DFT results

| formula | space group | case | method | remark | result |
|---|---|---|---|---|---|
| AuInO$_{2}$ | R$\bar{3}$m, #166 | (10$\bar{1}$0) face, 3.8-Å-thick slab | DFT (r2SCAN) | - | calculated band gap 0.00 eV |
| ZrTiSe$_{4}$ | P2/m, #10 | sheet, 1-layer | vdW-DF-cx | doubtful: it includes the strain energy of another functional's geometry | formation energy -1.22 eV per atom |
| CuInSSe | P3m1, #156 | - | DFT (PBEsol) | - | bulk modulus 62 GPa |
| Hf$_{2}$PbSi$_{3}$N$_{8}$ | C2, #5 | - | DFT (PBE) | doubtful: it includes the strain energy of another functional's geometry | formation energy -0.76 eV per atom |